[hybrid DFT (HSE06)] BaMoSe4 (I41/a): mass per unit volume = 4.682 g/cm3, average nearest-neighbor distance = 2.477 Å, unit-cell parameter a = 6.701 Å, c-axis length = 17.35 Å, average first-shell bond length around the Se site = 2.301 Å
[DFT-PBEsol] Co6RhPt3 (P3m1): mass per unit volume = 13.88 g/cm3, average nearest-neighbor distance = 2.510 Å, unit-cell parameter a = 2.635 Å, c-axis length = 20.73 Å, ⟨dNN⟩ (Pt site, 12-fold coordination) = 2.644 Å
[DFT-PBEsol] Ag3ReF7 (Cm): mass per unit volume = 6.527 g/cm3, average nearest-neighbor distance = 2.038 Å, unit-cell parameter a = 8.731 Å, b-axis length = 7.293 Å, c-axis length = 6.020 Å, lattice parameter β (conventional cell) = 121.4 deg
[hybrid DFT (HSE06)] Na2PbMnP2O8 (P-3m1): mass per unit volume = 4.769 g/cm3, average nearest-neighbor distance = 1.757 Å, unit-cell parameter a = 5.387 Å, c-axis length = 6.901 Å, ⟨dNN⟩ (Pb site, 6-fold coordination) = 2.680 Å
[DFT (r2SCAN)] WCaF6 (Fm-3m): mass per unit volume = 3.738 g/cm3, unit-cell parameter a = 8.436 Å
[DFT-PBEsol] Mg2TiPN4 (Fmm2): mass per unit volume = 3.363 g/cm3, average nearest-neighbor distance = 1.816 Å, unit-cell parameter a = 6.336 Å, b-axis length = 6.341 Å, c-axis length = 9.020 Å, ⟨dNN⟩ (Ti site, 4-fold coordination) = 2.006 Å
[DFT-PBEsol] Fe2Te3 (R-3): mass per unit volume = 8.254 g/cm3, average nearest-neighbor distance = 2.524 Å, unit-cell parameter a = 6.604 Å, c-axis length = 15.81 Å, ⟨dNN⟩ (Te site, 4-fold coordination) = 2.578 Å
[DFT (r2SCAN)] CrMnMoO6 (P312) (remark: not the ground state): mass per unit volume = 5.547 g/cm3, average nearest-neighbor distance = 1.948 Å, unit-cell parameter a = 4.888 Å, c-axis length = 4.324 Å, ⟨dNN⟩ (Mo site, 6-fold coordination) = 1.954 Å
[hybrid DFT (HSE06)] AlRbS2 (P4_2/m): mass per unit volume = 1.872 g/cm3, average nearest-neighbor distance = 2.532 Å, unit-cell parameter a = 7.405 Å, c-axis length = 5.713 Å, minimum nearest-neighbour distance for Al = 2.252 Å
[DFT (r2SCAN)] AlVHf2 (P4/mmm): mass per unit volume = 9.757 g/cm3, average nearest-neighbor distance = 2.873 Å, unit-cell parameter a = 3.373 Å, c-axis length = 6.507 Å, ⟨dNN⟩ (Al site, 14-fold coordination) = 3.094 Å
[DFT (r2SCAN)] Ga8P4As3Sb (P3m1): mass per unit volume = 4.819 g/cm3, average nearest-neighbor distance = 2.402 Å, unit-cell parameter a = 3.955 Å, c-axis length = 26.15 Å, ⟨dNN⟩ (Ga site, 4-fold coordination) = 2.434 Å
[DFT (r2SCAN)] GeSc2S4 (I-4m2): mass per unit volume = 3.346 g/cm3, average nearest-neighbor distance = 2.556 Å, unit-cell parameter a = 5.248 Å, c-axis length = 10.48 Å, ⟨dNN⟩ (Sc site, 6-fold coordination) = 2.598 Å